First-principles data

| formula | symmetry | system | method | remark | result |
|---|---|---|---|---|---|
| Mg3O8V2 | Cmce | Te(Mg) center (site 2 of 2), 1/6 substitution | PBEsol | - | total magnetization of the cell 2 μ_B; largest atomic spin magnetic moment 0.497 μ_B |
| layered perovskite F4NiRb2 | - | V(Rb)× center, cell size N_atoms = 28 | HSE06 | doubtful: the run may have ended in a false, metastable or unconverged electronic or spin state | calculated largest energy gap near the Fermi level 3.864 eV; calculated energy separation between the highest filled and lowest empty states 0.337 eV; largest atomic spin magnetic moment 2.253 μ_B |
| Al3Ru2 | I4/mmm | - | GAM | - | electronic density of states near the Fermi level (within about 0.4 eV) 0.392 states/eV per atom |
| Ni8Zn3Hg3Ge2 | Amm2 | - | PBEsol | doubtful: the cell and its end members may not have kept one structure | enthalpy of mixing ΔH_mix from the I4/mmm end members Ni4Zn3Ge and Ni4Hg3Ge 56.23 meV per atom |
| TaPt2Ni | Pmmn | (100) surface, 11.0 Å film | HSEsol+SOC | - | electronic density of states near the Fermi level (within about 0.2 eV) 0.311 states/eV per atom |
| PtY5Zn4 | P4/mmm | (101) surface plane, 6.9 Å thin film | PET-OMAD-S (machine-learned potential) | - | surface formation energy 1.18 J/m^2 |
| InSb5Te9 | Cm | Br(Te) center (site 4 of 9), x_Br = 11.1% | r2SCAN+D3(BJ) | - | lattice constant a 20.79 Å; b-axis lattice constant 4.255 Å; cell length c 14.30 Å; ⟨d_NN⟩ (dopant site, 3-fold coordination) 3.113 Å; volumetric strain based on volume per atom 0.615 % |
| Ca2Ge5Pt2Si | Amm2 | - | MACE-MPA-0 (machine-learned potential) | - | ΔE_f -0.58 eV per atom |